Simulation summary

Q: What does PBEsol give for Ba2 Br1 Li1 O6 in Fm-3m?
A: The energy of formation is -1.60 eV per atom.

Q: What does r2SCAN give for Al2 Hf1 O6 Sr1 in R32?
A: The energy of formation is -3.34 eV per atom.

Task: estimate the PBEsol result for Ag1 Cu4 Ga1 in Cmmm.
Answer: energy of formation 0.00 eV per atom

Q: What does PET-MAD-S 1.6 (machine-learned potential) give for Ti3Mo in Imma (remark: doubtful: it relaxed to a cell whose proportions differ from the given one's by over 8%)?
A: The energy of formation is 0.00 eV per atom.

Q: What does HSE06 give for Mg5 Mn2 Se3 Te4 in R3m?
A: The energy of formation is -1.08 eV per atom.

Q: What does OFR2 give for Hf5In2Sn in I4/mmm (remark: doubtful: it includes the strain energy of another functional's geometry)?
A: The energy of formation is -0.27 eV per atom.

Task: estimate the TM result for Cr1 Fe2 O6 Zn1 in R3 (remark: doubtful: it includes the strain energy of another functional's geometry).
Answer: energy of formation -1.53 eV per atom

Q: What does r²SCAN+D3(BJ) give for InSb2Se4 in C2/m (C2/m order with 47% unlike pairs)?
A: The energy of formation is -0.34 eV per atom.

Task: estimate the PBEsol result for Co1 Ir1 Ta1 in Pmmm.
Answer: energy of formation -0.45 eV per atom

Task: estimate the PET-OMat-S (machine-learned potential) result for Co4CuSe8 in F-43m.
Answer: energy of formation -0.29 eV per atom

Task: estimate the TM result for Ni1 W3 in Pm-3n (remark: doubtful: it includes the strain energy of another functional's geometry).
Answer: energy of formation 0.17 eV per atom

Q: What does PBEsol give for Ba1 Fe2 La1 O5 in P4/mmm (FM state)?
A: The energy of formation is -2.29 eV per atom.